Relaxed structures from a DFT study of interstitial Li at the Frank partial of interstitial type in Si (Fd-3m)

They can include metastable forms and reference structures, such as a clean host or a free molecule. Learned potentials proposed many of the starting structures, and made any amorphous part.

The defect in the dipole's cell (LiSi624, charge -1), relaxed in r2SCAN:
625
Lattice="20.0514 -20.3168 -0.0005 20.2121 20.3168 -0.0013 0 0 15.3992" pbc="T T T"
Si 25.349 -12.396 0.021
Si 18.631 -9.757 0.019
Si 14.098 -9.147 0.004
Si 20.882 -9.015 0.039
Si 14.129 -6.756 0.044
Si 25.557 6.772 0.042
Si 18.806 9.019 0.039
Si 25.596 9.164 0.004
Si 21.057 9.765 0.018
Si 14.34 12.398 0.019
Si 25.365 -10.053 0.059
Si 27.651 -9.524 0.103
Si 27.649 -7.142 0.118
Si 20.909 -6.664 0.079
Si 29.915 -6.564 0.13
Si 23.188 -5.982 0.1
Si 16.36 -5.89 0.067
Si 23.227 -3.608 0.139
Si 16.379 -3.511 0.118
Si 11.805 -2.802 0.12
Si 18.654 -2.738 0.128
Si 21.027 2.743 0.129
Si 27.84 2.845 0.074
Si 23.3 3.521 0.118
Si 16.449 3.607 0.14
Si 23.327 5.9 0.068
Si 16.496 5.982 0.1
Si 9.773 6.561 0.132
Si 18.775 6.668 0.079
Si 12.038 7.144 0.12
Si 12.037 9.525 0.102
Si 14.323 10.055 0.058
Si 29.937 -4.168 0.167
Si 25.513 -2.905 0.166
Si 18.704 -0.367 0.193
Si 20.975 0.372 0.192
Si 14.164 2.9 0.168
Si 9.754 4.165 0.177
Si 25.48 -0.489 0.284
Si 14.176 0.481 0.281
Si 11.918 -0.29 0.425
Si 27.735 0.263 0.4
Si 31.472 1.337 1.446
Si 8.305 -1.342 1.473
Si 6.017 -1.141 1.598
Si 33.745 -1.124 1.649
Si 33.743 1.14 1.605
Si 19.747 -19.149 1.749
Si 35.855 -1.952 1.736
Si 5.954 1.121 1.655
Si 3.845 1.951 1.738
Si 37.812 1.982 1.73
Si 22.093 18.343 1.731
Si 19.945 19.155 1.748
Si 17.546 -15.992 1.836
Si 6.405 -4.778 1.84
Si 8.52 -3.638 1.841
Si 31.188 3.659 1.829
Si 33.3 4.799 1.842
Si 22.142 16 1.834
Si 24.111 -16.065 1.869
Si 19.743 -15.204 1.854
Si 26.435 -13.254 1.945
Si 13.052 -13.189 1.868
Si 19.737 -12.872 1.898
Si 15.24 -12.221 1.888
Si 21.975 -12.148 1.92
Si 15.252 -9.861 1.926
Si 10.798 -9.559 1.891
Si 17.483 -9.015 1.947
Si 10.87 -7.189 1.887
Si 33.335 -4.738 1.894
Si 35.631 -4.252 1.868
Si 6.356 4.737 1.898
Si 28.818 7.215 1.883
Si 22.207 9.024 1.946
Si 28.898 9.585 1.89
Si 24.439 9.875 1.925
Si 17.714 12.152 1.918
Si 24.452 12.234 1.887
Si 19.951 12.878 1.897
Si 26.637 13.211 1.866
Si 13.254 13.253 1.944
Si 19.946 15.21 1.853
Si 28.736 -10.442 2.031
Si 21.997 -9.813 1.961
Si 24.275 -9.189 1.986
Si 31 -7.495 2.04
Si 24.297 -6.826 2.022
Si 17.507 -6.653 1.988
Si 26.579 -6.212 2.048
Si 12.976 -6.011 1.971
Si 19.769 -5.886 2.008
Si 12.975 -3.582 2.035
Si 19.802 -3.523 2.049
Si 19.878 3.528 2.05
Si 26.688 3.609 2.037
Si 19.917 5.891 2.007
Si 26.715 6.036 1.97
Si 13.106 6.21 2.048
Si 22.179 6.662 1.988
Si 15.387 6.828 2.022
Si 8.688 7.496 2.042
Si 15.413 9.191 1.985
Si 17.69 9.817 1.961
Si 10.952 10.442 2.031
Si 26.607 -3.806 2.084
Si 28.892 -3.186 2.132
Si 22.088 -2.798 2.068
Si 15.228 -2.725 2.05
Si 22.107 -0.423 2.126
Si 17.568 0.425 2.125
Li 29.095 1.897 2.133
Si 24.446 2.728 2.051
Si 17.592 2.8 2.068
Si 10.789 3.157 2.137
Si 13.068 3.804 2.084
Si 15.305 -0.333 2.179
Si 24.367 0.337 2.183
Si 28.796 -0.754 2.447
Si 10.879 0.72 2.425
Si 8.83 -0.071 3.335
Si 30.878 0.067 3.317
Si 5.042 -1.935 3.545
Si 32.55 -1.599 3.569
Si 2.887 -1.165 3.646
Si 36.817 1.171 3.649
Si 7.155 1.593 3.575
Si 34.667 1.951 3.563
Si 20.759 -18.345 3.679
Si 36.847 -1.144 3.662
Si 2.845 1.149 3.663
Si 18.933 18.351 3.678
Si 20.821 -16.002 3.775
Si 23.039 -15.266 3.797
Si 16.451 -15.221 3.768
Si 23.067 -12.952 3.842
Si 16.407 -12.898 3.81
Si 18.624 -12.098 3.827
Si 11.946 -10.216 3.816
Si 9.719 -6.538 3.802
Si 5.199 -4.226 3.755
Si 9.745 -4.152 3.789
Si 32.248 -3.883 3.816
Si 7.441 3.879 3.819
Si 29.938 4.184 3.796
Si 34.492 4.24 3.762
Si 29.975 6.569 3.794
Si 32.096 7.739 3.797
Si 27.75 10.239 3.816
Si 21.065 12.106 3.826
Si 27.809 12.602 3.795
Si 23.282 12.909 3.807
Si 16.621 12.955 3.841
Si 23.241 15.233 3.765
Si 16.65 15.269 3.797
Si 18.868 16.008 3.774
Si 25.349 -12.396 3.871
Si 25.365 -10.053 3.909
Si 18.631 -9.756 3.869
Si 14.098 -9.146 3.854
Si 20.883 -9.014 3.89
Si 14.129 -6.755 3.893
Si 20.91 -6.663 3.929
Si 16.36 -5.89 3.917
Si 23.326 5.901 3.917
Si 16.496 5.982 3.95
Si 18.775 6.668 3.929
Si 25.557 6.771 3.893
Si 18.806 9.019 3.889
Si 25.596 9.164 3.853
Si 21.057 9.765 3.868
Si 14.323 10.055 3.908
Si 14.34 12.398 3.87
Si 27.651 -9.524 3.953
Si 27.649 -7.142 3.97
Si 29.915 -6.563 3.981
Si 23.19 -5.98 3.95
Si 29.935 -4.166 4.031
Si 23.229 -3.605 3.99
Si 16.379 -3.511 3.968
Si 25.516 -2.901 4.021
Si 11.805 -2.802 3.97
Si 18.654 -2.738 3.979
Si 18.704 -0.367 4.043
Si 20.975 0.372 4.044
Si 21.026 2.742 3.979
Si 14.164 2.9 4.018
Si 27.823 2.871 4.038
Si 23.299 3.522 3.97
Si 16.45 3.607 3.99
Si 9.754 4.165 4.027
Si 9.773 6.561 3.982
Si 12.038 7.144 3.97
Si 12.037 9.525 3.953
Si 25.492 -0.482 4.133
Si 14.176 0.481 4.131
Si 11.919 -0.29 4.275
Si 27.746 0.288 4.29
Si 8.305 -1.342 5.322
Si 31.385 1.349 5.316
Si 6.018 -1.141 5.447
Si 33.672 1.146 5.449
Si 33.735 -1.115 5.507
Si 5.955 1.121 5.505
Si 19.749 -19.149 5.601
Si 35.845 -1.947 5.586
Si 3.845 1.951 5.588
Si 37.816 1.982 5.586
Si 22.093 18.343 5.581
Si 19.946 19.155 5.599
Si 24.111 -16.065 5.719
Si 17.546 -15.992 5.687
Si 19.743 -15.203 5.704
Si 13.05 -13.197 5.718
Si 19.737 -12.871 5.748
Si 15.236 -12.223 5.738
Si 10.798 -9.561 5.741
Si 10.869 -7.19 5.736
Si 6.404 -4.778 5.689
Si 33.332 -4.734 5.748
Si 35.628 -4.248 5.717
Si 8.52 -3.638 5.691
Si 31.164 3.644 5.692
Si 6.356 4.737 5.748
Si 33.278 4.791 5.69
Si 28.823 7.207 5.736
Si 28.898 9.58 5.738
Si 24.452 12.234 5.736
Si 19.951 12.878 5.747
Si 26.637 13.211 5.715
Si 19.946 15.211 5.703
Si 22.143 16 5.684
Si 26.435 -13.254 5.795
Si 21.975 -12.147 5.77
Si 15.251 -9.863 5.775
Si 21.997 -9.812 5.811
Si 24.275 -9.188 5.836
Si 17.482 -9.016 5.797
Si 17.506 -6.653 5.838
Si 12.975 -6.012 5.821
Si 26.71 6.043 5.826
Si 22.179 6.662 5.839
Si 22.207 9.024 5.796
Si 15.413 9.191 5.835
Si 17.69 9.817 5.811
Si 24.439 9.874 5.774
Si 17.714 12.152 5.769
Si 13.252 13.256 5.794
Si 28.736 -10.442 5.881
Si 31 -7.495 5.892
Si 24.298 -6.825 5.872
Si 26.58 -6.208 5.898
Si 19.769 -5.886 5.858
Si 26.615 -3.802 5.935
Si 12.974 -3.583 5.885
Si 19.803 -3.523 5.899
Si 22.088 -2.797 5.919
Si 15.228 -2.726 5.9
Si 24.435 2.729 5.908
Si 17.593 2.8 5.918
Si 19.878 3.528 5.9
Si 26.668 3.62 5.946
Si 13.068 3.804 5.933
Si 19.917 5.891 5.857
Si 13.106 6.21 5.898
Si 15.387 6.828 5.871
Si 8.688 7.496 5.892
Si 10.952 10.443 5.881
Si 28.893 -3.155 5.986
Si 22.111 -0.422 5.976
Si 15.305 -0.333 6.029
Si 24.373 0.336 6.035
Si 17.568 0.425 5.976
Si 10.789 3.157 5.987
Si 28.808 -0.716 6.283
Si 10.88 0.72 6.274
Si 8.83 -0.071 7.185
Si 30.86 0.079 7.181
Si 5.043 -1.936 7.395
Si 32.531 -1.588 7.424
Si 7.156 1.592 7.424
Si 34.646 1.945 7.396
Si 20.761 -18.345 7.53
Si 2.888 -1.165 7.496
Si 36.843 -1.143 7.511
Si 2.847 1.149 7.513
Si 36.801 1.172 7.494
Si 18.93 18.352 7.527
Si 20.821 -16.002 7.625
Si 23.039 -15.266 7.647
Si 16.445 -15.223 7.617
Si 5.199 -4.226 7.605
Si 9.744 -4.152 7.639
Si 29.938 4.168 7.64
Si 34.485 4.236 7.605
Si 32.093 7.732 7.647
Si 27.809 12.6 7.644
Si 23.241 15.233 7.615
Si 16.649 15.271 7.646
Si 18.867 16.009 7.623
Si 23.067 -12.952 7.692
Si 16.405 -12.9 7.659
Si 25.349 -12.396 7.72
Si 18.623 -12.099 7.677
Si 11.943 -10.222 7.666
Si 18.631 -9.757 7.718
Si 14.096 -9.15 7.703
Si 20.882 -9.014 7.739
Si 14.128 -6.758 7.742
Si 9.719 -6.539 7.652
Si 32.245 -3.875 7.667
Si 7.441 3.879 7.669
Si 29.973 6.554 7.651
Si 25.557 6.777 7.749
Si 18.806 9.019 7.739
Si 25.595 9.168 7.704
Si 21.057 9.765 7.718
Si 27.751 10.237 7.665
Si 21.065 12.106 7.675
Si 14.34 12.399 7.72
Si 23.282 12.909 7.657
Si 16.62 12.957 7.69
Si 25.365 -10.053 7.759
Si 27.651 -9.523 7.803
Si 27.649 -7.142 7.819
Si 20.91 -6.663 7.779
Si 29.913 -6.559 7.83
Si 23.19 -5.979 7.8
Si 16.36 -5.891 7.767
Si 23.233 -3.604 7.84
Si 16.379 -3.512 7.818
Si 11.805 -2.803 7.819
Si 18.654 -2.738 7.829
Si 21.024 2.743 7.831
Si 27.885 2.81 7.835
Si 23.296 3.522 7.826
Si 16.449 3.607 7.84
Si 23.326 5.901 7.768
Si 16.495 5.982 7.8
Si 9.773 6.561 7.832
Si 18.775 6.668 7.779
Si 12.038 7.144 7.819
Si 12.037 9.525 7.803
Si 14.323 10.056 7.758
Si 29.932 -4.162 7.876
Si 25.518 -2.897 7.869
Si 18.705 -0.368 7.893
Si 20.976 0.372 7.894
Si 14.164 2.899 7.868
Si 9.754 4.165 7.877
Si 25.505 -0.479 7.984
Si 14.176 0.48 7.981
Si 11.918 -0.291 8.124
Si 27.76 0.297 8.128
Si 8.306 -1.343 9.172
Si 31.383 1.354 9.169
Si 6.019 -1.141 9.297
Si 33.67 1.148 9.297
Si 19.744 -19.149 9.448
Si 35.843 -1.946 9.436
Si 33.734 -1.114 9.353
Si 5.956 1.121 9.355
Si 3.847 1.951 9.438
Si 37.808 1.981 9.43
Si 22.092 18.343 9.43
Si 19.945 19.155 9.447
Si 17.543 -15.993 9.536
Si 6.405 -4.778 9.539
Si 8.52 -3.638 9.541
Si 31.165 3.649 9.54
Si 33.279 4.79 9.539
Si 22.143 16 9.534
Si 24.111 -16.065 9.569
Si 19.741 -15.204 9.554
Si 26.435 -13.254 9.644
Si 13.051 -13.198 9.568
Si 19.736 -12.872 9.598
Si 15.236 -12.223 9.588
Si 21.974 -12.148 9.619
Si 15.251 -9.864 9.625
Si 10.798 -9.564 9.591
Si 17.482 -9.016 9.647
Si 10.868 -7.191 9.587
Si 33.331 -4.733 9.595
Si 35.628 -4.247 9.567
Si 6.357 4.737 9.598
Si 28.821 7.207 9.585
Si 22.206 9.025 9.646
Si 28.896 9.58 9.59
Si 24.437 9.878 9.625
Si 17.714 12.153 9.618
Si 24.451 12.236 9.587
Si 19.951 12.879 9.596
Si 26.638 13.21 9.565
Si 13.252 13.257 9.643
Si 19.946 15.211 9.552
Si 28.736 -10.442 9.731
Si 21.997 -9.812 9.661
Si 24.275 -9.188 9.686
Si 30.999 -7.494 9.739
Si 24.298 -6.825 9.721
Si 17.506 -6.653 9.688
Si 26.58 -6.208 9.747
Si 12.975 -6.014 9.671
Si 19.769 -5.885 9.707
Si 12.973 -3.584 9.735
Si 19.804 -3.522 9.749
Si 19.875 3.528 9.75
Si 26.706 3.596 9.739
Si 19.916 5.891 9.707
Si 26.716 6.027 9.671
Si 13.106 6.21 9.747
Si 22.178 6.662 9.689
Si 15.387 6.828 9.721
Si 8.688 7.496 9.742
Si 15.413 9.191 9.685
Si 17.69 9.817 9.66
Si 10.952 10.444 9.731
Si 26.616 -3.802 9.783
Si 28.894 -3.154 9.835
Si 22.09 -2.796 9.767
Si 15.227 -2.727 9.75
Si 22.114 -0.421 9.825
Si 17.567 0.425 9.825
Si 24.455 2.732 9.752
Si 17.591 2.8 9.768
Si 10.79 3.157 9.836
Si 13.068 3.804 9.783
Si 15.305 -0.334 9.878
Si 24.376 0.339 9.88
Si 28.806 -0.716 10.124
Si 10.88 0.72 10.124
Si 8.83 -0.071 11.035
Si 30.858 0.076 11.028
Si 5.043 -1.936 11.244
Si 34.648 1.946 11.242
Si 32.532 -1.588 11.271
Si 2.888 -1.165 11.345
Si 36.802 1.172 11.344
Si 7.156 1.592 11.274
Si 20.76 -18.346 11.377
Si 36.845 -1.143 11.358
Si 2.846 1.149 11.361
Si 18.931 18.352 11.376
Si 20.82 -16.002 11.473
Si 23.039 -15.266 11.496
Si 16.445 -15.223 11.467
Si 23.067 -12.952 11.541
Si 16.405 -12.9 11.509
Si 18.623 -12.099 11.526
Si 11.943 -10.222 11.518
Si 9.719 -6.539 11.502
Si 5.199 -4.226 11.455
Si 9.744 -4.153 11.489
Si 32.246 -3.875 11.516
Si 7.441 3.879 11.519
Si 29.938 4.168 11.487
Si 34.485 4.236 11.454
Si 29.972 6.554 11.5
Si 32.093 7.732 11.496
Si 27.751 10.237 11.516
Si 21.065 12.106 11.525
Si 27.808 12.6 11.496
Si 23.281 12.91 11.508
Si 16.621 12.956 11.54
Si 23.241 15.233 11.465
Si 16.649 15.27 11.494
Si 18.867 16.009 11.472
Si 25.348 -12.396 11.57
Si 25.365 -10.053 11.608
Si 18.631 -9.757 11.568
Si 14.096 -9.15 11.554
Si 20.882 -9.014 11.589
Si 14.128 -6.758 11.593
Si 20.91 -6.663 11.629
Si 23.19 -5.979 11.649
Si 16.36 -5.891 11.616
Si 23.327 5.9 11.617
Si 16.495 5.982 11.65
Si 18.775 6.669 11.629
Si 25.558 6.774 11.589
Si 18.806 9.019 11.588
Si 25.595 9.166 11.552
Si 21.057 9.765 11.568
Si 14.323 10.056 11.608
Si 14.34 12.399 11.569
Si 27.651 -9.524 11.652
Si 27.649 -7.142 11.668
Si 29.914 -6.56 11.679
Si 29.934 -4.164 11.722
Si 23.233 -3.604 11.689
Si 16.378 -3.513 11.668
Si 25.518 -2.897 11.716
Si 11.805 -2.803 11.67
Si 18.653 -2.738 11.678
Si 18.704 -0.368 11.742
Si 20.975 0.372 11.741
Si 21.026 2.743 11.677
Si 27.884 2.809 11.664
Si 14.163 2.899 11.718
Si 23.298 3.521 11.665
Si 16.449 3.607 11.69
Si 9.754 4.165 11.726
Si 9.773 6.561 11.682
Si 12.038 7.144 11.669
Si 12.037 9.525 11.652
Si 25.507 -0.479 11.831
Si 14.176 0.48 11.831
Si 11.918 -0.291 11.974
Si 27.763 0.297 11.971
Si 8.305 -1.343 13.022
Si 31.386 1.351 13.012
Si 6.018 -1.141 13.147
Si 33.672 1.146 13.142
Si 33.738 -1.116 13.198
Si 5.955 1.121 13.204
Si 19.748 -19.149 13.297
Si 35.847 -1.948 13.284
Si 3.845 1.951 13.287
Si 37.814 1.982 13.276
Si 22.093 18.343 13.28
Si 19.946 19.155 13.296
Si 24.111 -16.065 13.418
Si 17.545 -15.992 13.384
Si 19.742 -15.204 13.403
Si 13.05 -13.197 13.418
Si 19.737 -12.872 13.447
Si 15.236 -12.223 13.438
Si 10.798 -9.562 13.442
Si 10.869 -7.191 13.437
Si 6.404 -4.778 13.389
Si 33.333 -4.735 13.443
Si 35.629 -4.248 13.416
Si 8.52 -3.638 13.391
Si 31.164 3.646 13.386
Si 6.356 4.737 13.447
Si 33.278 4.791 13.388
Si 28.823 7.208 13.435
Si 28.897 9.58 13.441
Si 24.452 12.234 13.437
Si 19.951 12.879 13.446
Si 26.637 13.211 13.416
Si 19.946 15.211 13.402
Si 22.143 16 13.384
Si 26.435 -13.254 13.494
Si 21.975 -12.148 13.469
Si 15.251 -9.863 13.475
Si 21.997 -9.812 13.511
Si 24.275 -9.188 13.535
Si 17.482 -9.016 13.496
Si 17.506 -6.653 13.538
Si 12.975 -6.013 13.521
Si 26.68 3.612 13.546
Si 26.712 6.039 13.518
Si 22.179 6.661 13.538
Si 22.207 9.024 13.496
Si 15.413 9.191 13.534
Si 17.69 9.817 13.51
Si 24.438 9.875 13.475
Si 17.714 12.152 13.467
Si 13.253 13.256 13.493
Si 28.736 -10.442 13.58
Si 31 -7.495 13.588
Si 24.298 -6.825 13.57
Si 26.58 -6.209 13.596
Si 19.768 -5.886 13.557
Si 26.615 -3.802 13.63
Si 12.974 -3.583 13.585
Si 19.802 -3.523 13.598
Si 22.088 -2.798 13.616
Si 15.228 -2.726 13.6
Si 24.441 2.729 13.598
Si 17.592 2.8 13.618
Si 19.878 3.528 13.599
Si 13.067 3.804 13.633
Si 19.917 5.891 13.557
Si 13.106 6.21 13.597
Si 15.387 6.828 13.571
Si 8.688 7.496 13.591
Si 10.952 10.442 13.58
Si 28.896 -3.159 13.681
Si 22.109 -0.423 13.673
Si 15.305 -0.333 13.728
Si 24.371 0.337 13.724
Si 17.568 0.425 13.675
Si 10.789 3.157 13.686
Si 28.815 -0.72 13.966
Si 10.879 0.72 13.974
Si 8.829 -0.071 14.884
Si 30.869 0.07 14.869
Si 5.042 -1.936 15.094
Si 32.541 -1.593 15.119
Si 7.155 1.593 15.124
Si 34.66 1.949 15.081
Si 20.76 -18.345 15.227
Si 2.887 -1.165 15.195
Si 36.847 -1.144 15.207
Si 2.845 1.149 15.212
Si 36.812 1.172 15.191
Si 18.933 18.352 15.226
Si 20.821 -16.002 15.323
Si 23.039 -15.266 15.346
Si 16.449 -15.222 15.316
Si 5.199 -4.226 15.305
Si 9.745 -4.152 15.339
Si 29.937 4.176 15.331
Si 34.49 4.237 15.3
Si 32.095 7.737 15.345
Si 27.809 12.602 15.345
Si 23.241 15.233 15.315
Si 16.65 15.269 15.344
Si 18.868 16.008 15.322
Si 23.067 -12.952 15.391
Si 16.407 -12.899 15.358
Si 18.624 -12.098 15.376
Si 11.946 -10.218 15.368
Si 9.719 -6.538 15.352
Si 32.25 -3.879 15.366
Si 7.441 3.879 15.369
Si 29.975 6.563 15.352
Si 27.749 10.239 15.366
Si 21.065 12.106 15.375
Si 23.282 12.909 15.357
Si 16.621 12.955 15.389
